compound  case  method  E_vac − E_CBM [eV]
BeGeN2  (110) film, about 7 Å thick (on the ordered crystal's own axes), with Mg for the outermost Be  mTASK  1.63